Calculated properties

Calculations on HfCl4 adsorbed on aminated monoclinic HfO2(001), with 3.8 bridging NH2 and 3.8 bridging OH per nm² (molecular adsorbate, areal density 0.95 nm⁻²) with ωB97M-V//r²SCAN+rVV10 (remark: not checked against measurements; the surface is metastable, as it has a lower form) yield an adsorption energy, negative when adsorption is favourable of -2.60 eV.
Calculations on the etch step *OH + *OH → *O + H2O(g) (H2O forming from OH and a neighbouring OH; once the site has reacted with 2 HF) on Al2O3(0001) (α phase, bare surface) (surface area of 1.37 nm² per cell) with r²SCAN+rVV10 yield an oxygen-hydrogen distance in the transition-state geometry, for the bond that forms of 0.99 Å, an oxygen-hydrogen distance in the transition-state geometry, for the bond that breaks of 1.99 Å, an O–Al separation at the saddle point (shortest of 3 bonds broken in the reaction) of 1.98 Å, a length of the longest of 3 scissile O-Al bonds in the transition-state geometry of 2.97 Å and an ω_imag at the TS, lower bound on its absolute value of 124 cm-1.
Calculations on a free-standing 2.28 nm thick (111) film of Mo in Im-3m (25 atomic layers, 300 K, current along [1-21]) with PBEsol on rescaled r²SCAN geometries (remark: not checked against measurements) yield a ballistic conductance per unit width at E − E_F = -0.2 eV of 16.9 G₀/nm, a ballistic conductance per unit width at E − E_F = -0.1 eV of 15.9 G₀/nm, a ballistic conductance per unit width at E − E_F = +0.1 eV of 14.2 G₀/nm and a ballistic conductance per unit width at E − E_F = +0.2 eV of 15.9 G₀/nm.
Calculations on the reaction Ru(dmbd)(CO)3* → Ru(dmbd)(CO)2* + CO* on Ru(0001) precovered with 10.1 H per nm² (1.59 nm² cell, dmbd: 2,3-dimethylbutadiene) with optB88-vdW//rev-vdW-DF2 (remark: the same calculation in rev-vdW-DF2 missed its lab check on clean surfaces' barriers; the search may have missed a lower arrangement of the layer) yield a reaction barrier measured from the adsorbed reactant of 0.17 eV, a transition-state energy relative to the gas-phase reactant of -2.87 eV and a change in apparent activation energy relative to the clean surface, both measured from the gas phase of 0.49 eV.
Calculations on SiCH3 adsorbed on Si-terminated C54-TiSi2(111) with optB88-vdW//rev-vdW-DF2 (remark: the same calculation in rev-vdW-DF2 missed its lab check) yield a formation energy w.r.t. CH4(g) + SiH4(g) + H2(g) of 0.15 eV.
Calculations on the reaction Ge2H6(g) → GeH3* + GeH3* (dissociative adsorption; GeH3 goes to the Sn atom and GeH3 to the Ge atom) at the two atoms of one dimer (bare Ge and bare Sn) on otherwise hydrogen-terminated Ge(001) 2x1 surface (A = 2.56 nm² per surface cell) with r²SCAN+rVV10 yield a TS distance between the Ge and Sn atoms that become bonded of 2.98 Å, a transition-state interatomic distance of the Ge–Ge bond made in the reaction of 2.98 Å, a TS bond length of the Ge–Ge bond that is cleaved of 2.66 Å and a ν_i(TS), lower bound of 126 cm-1.
With ωB97M-V//ωB97X-D3(BJ), we obtain for the gas-phase dissociation AsCl2(SH)⁺ → AsCl(SH) + Cl⁺ (remark: not checked against measurements) a dissociation energy at 0 K of 6.41 eV.
Calculations on Pt on Zn's site in ZnInGaO4 in R3m with DD-RSH-CAM yield a Pt–O nearest-neighbour bond length for charge +4 of 1.79 Å, a Pt dopant offset from the lattice site at q = +4 of 0.19 Å, a Pt–O nearest-neighbour bond length for charge +3 of 1.88 Å, a Pt dopant offset from the lattice site at q = +3 of 0.21 Å, a Pt–O nearest-neighbour bond length for charge +2 of 1.98 Å and a Pt dopant offset from the lattice site at q = +2 of 0.19 Å.
Calculations on the gas-phase ion-pair formation e⁻ + n-C6H14 → CH3CHCH2CH2CH2CH3⁺ + H⁻ + e⁻ (parent molecule: hexane) with B2GP-PLYP-D3(BJ)//ωB97X-D3(BJ) (remark: not checked against measurements) yield a thermochemical threshold at 0 K of 10.55 eV.
With r²SCAN-D4//ωB97X-D3(BJ), we obtain for the gas-phase dissociative ionization e⁻ + Si(iBu)Cl2 → Si(iBu)Cl⁺ + Cl + 2 e⁻ (remark: not checked against measurements) a thermochemical threshold at 0 K of 11.48 eV.
With ωB97M-V//ωB97X-D3(BJ), we obtain for gaseous Ti(OEt)⁺ (triplet, cation of: ethoxotitanium) (remark: the singlet is spin-contaminated, so the true gap is probably about twice this) an E_el(S = 0) − E_el(S = 1) of 0.35 eV.
Calculations on an O atom (bonded to 1 In and 2 Ga; 2.91 Å from the defect) at an O vacancy holding two H (charge 0; as two H on metals; the missing O was bonded to 2 In and 1 Ga; nearest metals Ga at 1.9 Å, In at 2.1 Å, In at 2.2 Å, Ga at 3.6 Å and In at 3.7 Å) in amorphous In-Ga oxide (In:Ga = 1:1) with r2SCAN (remark: not checked against measurements; a learned potential made the glass; with the core hole its sign may differ) yield an O 1s XPS binding energy shift (initial-state approximation) referenced to the mean of all O sites in the defect-free film of -0.24 eV and an O 1s BE shift (initial state only, same atom, defective minus pristine) of -0.12 eV.
With PBE0-D3(BJ)/SMD//B3LYP-D4, we obtain for the aqueous cleavage of the Zn-O bond of Zn(OH)(H2O)2-OZn(OH)(H2O)2 (a cluster model of an oxide of In, Ga, Zn or Sn, such as IGZO or ITO) by Cl⁻ (1 M etchant, 3 more waters treated explicitly, bond from the metal to the incoming group forms first) (remark: this method missed its lab check; includes the metal's uptake of water; the metal may hold too few waters; forms with a further bridge, which can be much lower, were left out) a free energy of the pre-reaction complex with respect to the isolated reactants at 25 °C of -11.1 kJ/mol, a free energy of the Zn–Cl bond-forming transition state TS1 relative to the isolated reactants at 25 °C of 3.9 kJ/mol, a Gibbs free energy of the intermediate (bond intact, new non-water ligand on the metal) relative to the separated reactants at 25 °C of -36.1 kJ/mol, a ΔG‡ of the second TS (Zn–O scission with H transfer, 25 °C) measured from the separated reactants of 6.2 kJ/mol and a Gibbs free energy change from the separated reactants to the product complex at 25 °C of -27.5 kJ/mol.
Calculations on Si on As's site in zinc-blende GaAs in F-43m (charge -1, atom: As with 4 Ga at 2.44 to 2.47 Å, 4.0 Å from the defect) with r2SCAN yield a net Bader charge on As in the ground state of -0.67 e and a change in As Bader charge relative to the perfect crystal of 0.00 e.
With r2SCAN, we obtain for hydrogen in an interstitial position (H_{i}) in orthorhombic RhSi in Pnma, No. 62 (additional low-energy H_i geometry, neighbours Rh ×2 and Si ×2, nearest pristine-lattice Rh site at 1.55 Å) (remark: not checked against measurements) an E − E_ref (no ZPE, ref. = most stable site in r2SCAN, with H adjacent to 3 Rh + 3 Si) of 0.10 eV.
With r²SCAN+rVV10, we obtain for a single N2 molecule on pristine free-standing 2D SiO2 (hexagonal bilayer) (in its well within the opening) a distance d_CM along the surface normal from the sheet's mid-plane to the centre of mass of 0.01 Å, an acute angle between the molecule's axis and the sheet's normal of 0 degrees, a QTAIM charge of the molecule of -0.04 e, a shortest contact distance d_min from N in the molecule to O in the sheet of 3.07 Å, a shortest contact distance d_min from N in the molecule to Si in the sheet of 3.22 Å and a N-N bond length in the molecule of 1.099 Å.